{"formula": "an extra Al atom in amorphous Al2O3", "case": "charge +3, Fermi level at mid-gap, mean over cells' lowest sites", "xc": "r2SCAN+rVV10 on r2SCAN geometries", "remark": "not checked against measurements; a learned potential made the glass", "formation energy in the Al-rich limit (bulk Al reference) [eV]": -2.22, "incorporation energy relative to an isolated Al atom [eV]": -5.96}
{"formula": "TaN", "sg": "P-6m2", "case": "substitutional molybdenum impurity at the tantalum site", "xc": "RPBE on r2SCAN geometries", "remark": "not checked against measurements", "defect formation energy of dissolved Mo, chemical potentials fixed by bulk Mo and bulk Ta [eV]": 1.38}
{"formula": "additional ruthenium atom in the amorphous LaAlO3 matrix", "case": "charge +3, Fermi level at mid-gap, mean over cells' lowest sites", "xc": "r2SCAN+rVV10 on r2SCAN geometries", "remark": "not checked against measurements; a learned potential made the glass", "formation energy in the Ru-rich limit (bulk Ru reference) [eV]": 3.03, "incorporation energy relative to an isolated Ru atom [eV]": -3.64}
{"formula": "interstitial Ga in a-C:H (36 at.% H)", "case": "charge +1, Fermi level at mid-gap, mean over cells' lowest sites", "xc": "r2SCAN+rVV10 on r2SCAN geometries", "remark": "not checked against measurements; the glass is a bond-switching model; the glass settled further in some cells", "formation energy in the Ga-rich limit (bulk Ga reference) [eV]": 2.59, "incorporation energy relative to an isolated Ga atom [eV]": -0.45}
{"formula": "an extra Li atom in amorphous Si2N2O", "case": "charge +1, Fermi level at mid-gap, mean over cells' lowest sites", "xc": "r2SCAN", "remark": "not checked against measurements; a learned potential made the glass; the guest binds to a flaw of the glass in some cells", "formation energy in the Li-rich limit (bulk Li reference) [eV]": -1.48, "incorporation energy relative to an isolated Li atom [eV]": -3.06}
{"formula": "amorphous SiOCN with 11% H (modelled as Si40O40N18C10H14)", "case": "one HCl molecule, at one cell's lowest site, centred 2.78 Å from the nearest atom of the undisturbed glass, closest contact H to O 1.80 Å", "xc": "rev-vdW-DF2 on r2SCAN+rVV10 geometries", "remark": "not checked against measurements; the glass is a bond-switching model; for the intact gas, which may also react with the glass", "insertion energy (from the gas phase, negative when bound) [eV]": -0.48}
{"formula": "TaSi2", "sg": "P6222", "case": "substitutional manganese impurity at the silicon site, rich limits set by the pure elements or spontaneous vacancies, ignoring other compounds", "xc": "PBEsol on r2SCAN geometries", "remark": "not checked against measurements", "solution energy of Mn under Ta-rich conditions, relative to bulk Mn [eV]": 0.55, "solution energy of Mn under Si-rich conditions, relative to bulk Mn [eV]": 1.42}
{"formula": "SiO2 in the amorphous state", "case": "one NH3 molecule, at one cell's lowest site, centred 2.29 Å from the nearest atom of the undisturbed glass, closest contact H to O 1.88 Å", "xc": "r2SCAN on r2SCAN+rVV10 geometries", "remark": "not checked against measurements; a learned potential made the glass", "insertion energy (from the gas phase, negative when bound) [eV]": -0.29}
{"formula": "Si4O5N2 in the amorphous state", "case": "one NO molecule, at one cell's lowest site, centred 2.94 Å from the nearest atom of the undisturbed glass, closest contact N to O 2.77 Å", "xc": "PBE0-D3(BJ) on r2SCAN+rVV10 geometries", "remark": "not checked against measurements; a learned potential made the glass; the search can miss sites where the gas takes an electron or reacts", "insertion energy (from the gas phase, negative when bound) [eV]": -0.28}
{"formula": "Cu", "sg": "Fm-3m", "case": "P trapped at a vacancy, P next to 12 Cu, including the vacancy's formation, P taken from PH3 with release of H2", "xc": "RPBE on rescaled r2SCAN geometries", "remark": "not checked against measurements", "solution energy without ZPE correction [eV]": 0.39, "ZPE-corrected solution energy (ZPE from r2SCAN) [eV]": 0.20}
{"formula": "AlNi", "sg": "Pm-3m", "case": "substitutional iron impurity at the nickel site, rich limits set by the pure elements or spontaneous vacancies, ignoring other compounds", "xc": "r2SCAN", "remark": "not checked against measurements", "solution energy of Fe under Ni-rich conditions, relative to bulk Fe [eV]": 0.90, "solution energy of Fe under Al-rich conditions, relative to bulk Fe [eV]": -0.16}
{"formula": "AlRu", "sg": "Pm-3m", "case": "nitrogen in an interstitial position, most stable site, N next to 2 Al and 4 Ru, N taken from N2 gas", "xc": "PBEsol on rescaled r2SCAN geometries", "remark": "not checked against measurements", "solution energy without ZPE correction [eV]": 0.39, "ZPE-corrected solution energy (ZPE from r2SCAN) [eV]": 0.42}
{"formula": "single Cu impurity atom in densified SiO2 glass", "case": "charge 0, mean over cells' lowest sites", "xc": "HSE06 on r2SCAN geometries", "remark": "not checked against measurements; the glass is a bond-switching model", "incorporation energy relative to an isolated Cu atom [eV]": 0.16}
{"formula": "additional copper atom in the amorphous LaAlO3 matrix", "case": "charge +2, Fermi level at mid-gap, mean over cells' lowest sites", "xc": "r2SCAN+rVV10 on r2SCAN geometries", "remark": "not checked against measurements; a learned potential made the glass", "formation energy in the Cu-rich limit (bulk Cu reference) [eV]": 1.55, "incorporation energy relative to an isolated Cu atom [eV]": -2.58}
{"formula": "Mo", "sg": "Im-3m", "case": "chlorine in an interstitial position, most stable site, Cl taken from Cl2 gas", "xc": "r2SCAN+rVV10 on rescaled r2SCAN geometries", "remark": "not checked against measurements", "solution energy without ZPE correction [eV]": 6.08, "ZPE-corrected solution energy (ZPE from r2SCAN) [eV]": 6.14}
{"formula": "additional copper atom in the amorphous La2Si2O7 matrix", "case": "charge +1, Fermi level at mid-gap, mean over cells' lowest sites", "xc": "r2SCAN", "remark": "not checked against measurements; a learned potential made the glass; the glass settled further in some cells", "formation energy in the Cu-rich limit (bulk Cu reference) [eV]": 0.74, "incorporation energy relative to an isolated Cu atom [eV]": -3.16}
{"formula": "HfN", "sg": "Fm-3m", "case": "substitutional zinc impurity at the nitrogen site", "xc": "optB86b-vdW on r2SCAN geometries", "remark": "not checked against measurements", "solution energy of Zn relative to bulk Zn and N2 [eV]": 6.88}
{"formula": "Si40C44H60 model of a-SiC:H at 42 at% H", "case": "one Xe atom, at one cell's lowest site, centred 2.87 Å from the nearest atom of the undisturbed glass, closest contact Xe to H 2.90 Å", "xc": "r2SCAN on r2SCAN+rVV10 geometries", "remark": "not checked against measurements; the glass is a bond-switching model", "insertion energy (from the gas phase, negative when bound) [eV]": 0.00}
{"formula": "borophosphosilicate glass (Si28B6P4O75, B:P:Si = 3:2:14)", "case": "one N2 molecule, at one cell's lowest site, centred 3.05 Å from the nearest atom of the undisturbed glass, closest contact N to O 2.91 Å", "xc": "r2SCAN+rVV10", "remark": "not checked against measurements; the glass is a bond-switching model", "insertion energy (from the gas phase, negative when bound) [eV]": -0.27, "zero-point energy correction to the solution energy [eV]": 0.04}
{"formula": "AlN in the amorphous state", "case": "one He atom, at one cell's lowest site, centred 2.28 Å from the nearest atom of the undisturbed glass, closest contact He to Al 2.32 Å", "xc": "PBE0-D3(BJ) on r2SCAN+rVV10 geometries", "remark": "not checked against measurements; a learned potential made the glass", "insertion energy (from the gas phase, negative when bound) [eV]": 0.55}
{"formula": "Al2Cu", "sg": "I4/mcm", "case": "substitutional rhodium impurity at the copper site", "xc": "optB86b-vdW on r2SCAN geometries", "remark": "not checked against measurements", "defect formation energy of dissolved Rh, chemical potentials fixed by bulk Rh and bulk Cu [eV]": -1.54}
{"formula": "additional barium atom in the amorphous Al2O3 matrix", "case": "charge +2, Fermi level at mid-gap, mean over cells' lowest sites", "xc": "PBEsol on r2SCAN geometries", "remark": "not checked against measurements; a learned potential made the glass; the glass settled further in some cells", "formation energy in the Ba-rich limit (bulk Ba reference) [eV]": -2.65, "incorporation energy relative to an isolated Ba atom [eV]": -4.76}
{"formula": "Ta", "sg": "P42/mnm", "case": "silicon in an interstitial position", "xc": "RPBE on r2SCAN geometries", "remark": "not checked against measurements", "Si defect formation energy (reference: elemental bulk Si) [eV]": 1.17}
{"formula": "extra In atom in borosilicate glass with four B to 15 Si", "case": "charge +2, Fermi level at mid-gap, mean over cells' lowest sites", "xc": "r2SCAN", "remark": "not checked against measurements; the glass is a bond-switching model", "formation energy in the In-rich limit (bulk In reference) [eV]": 3.97, "incorporation energy relative to an isolated In atom [eV]": 1.57}
{"formula": "W", "sg": "Pm-3n", "case": "O at a vacancy trap site, the lowest of the inequivalent W sites, O next to 4 W, including the vacancy's formation, O taken from H2O with release of H2", "xc": "RPBE on rescaled r2SCAN geometries", "remark": "not checked against measurements", "solution energy without ZPE correction [eV]": 4.31, "ZPE-corrected solution energy (ZPE from r2SCAN) [eV]": 4.09}
{"formula": "Ta4N3", "sg": "I4/mmm", "case": "copper in an interstitial position, an ordered alloy", "xc": "r2SCAN", "remark": "not checked against measurements", "Cu defect formation energy (reference: elemental bulk Cu) [eV]": 3.44}
{"formula": "Ru", "sg": "P63/mmc", "case": "nitrogen in an interstitial position, most stable site, N next to 6 Ru, N taken from NH3 with release of H2", "xc": "r2SCAN", "remark": "this method missed its lab check on heats of solution", "solution energy without ZPE correction [eV]": 2.82, "solution energy E_sol including zero-point energy [eV]": 2.39}
{"formula": "AlCo", "sg": "Pm-3m", "case": "F bound to the Co vacancy, F next to 1 Co and 4 Al, including the vacancy's formation, F taken from F2 gas, removed Co referred to the pure element", "xc": "RPBE on rescaled r2SCAN geometries", "remark": "not checked against measurements; run without spin, though r2SCAN would give the crystal moments", "solution energy without ZPE correction [eV]": -0.09, "ZPE-corrected solution energy (ZPE from r2SCAN) [eV]": -0.08}
{"formula": "Hf", "sg": "P63/mmc", "case": "N trapped at a vacancy, N next to 5 Hf, including the vacancy's formation, N taken from NH3 with release of H2", "xc": "PBEsol on rescaled r2SCAN geometries", "remark": "not checked against measurements; a site further from the vacancy may bind it more", "solution energy without ZPE correction [eV]": -0.01, "ZPE-corrected solution energy (ZPE from r2SCAN) [eV]": -0.43}
{"formula": "Ni3Al", "sg": "Pm-3m", "case": "H trapped at a vacancy of Al, H next to 5 Ni, one Ni atom moved from its own site to a site of Al, including the vacancy's formation, H taken from H2 gas, removed Al referred to the pure element", "xc": "r2SCAN+rVV10 on rescaled r2SCAN geometries", "remark": "not checked against measurements; run without spin, though r2SCAN would give the crystal moments; run without spin, though it lies lower with spin", "solution energy without ZPE correction [eV]": 3.27, "ZPE-corrected solution energy (ZPE from r2SCAN) [eV]": 3.29}
{"formula": "additional antimony atom in the amorphous Si3N4 matrix", "case": "charge +3, Fermi level at mid-gap, mean over cells' lowest sites", "xc": "PBEsol on r2SCAN geometries", "remark": "not checked against measurements; a learned potential made the glass; the guest binds to a flaw of the glass in some cells", "formation energy in the Sb-rich limit (bulk Sb reference) [eV]": 4.38, "incorporation energy relative to an isolated Sb atom [eV]": 1.28}
{"formula": "Ti2N", "sg": "P42/mnm", "case": "substitutional silver impurity at the nitrogen site", "xc": "PBEsol on r2SCAN geometries", "remark": "not checked against measurements", "solution energy of Ag relative to bulk Ag and N2 [eV]": 9.21}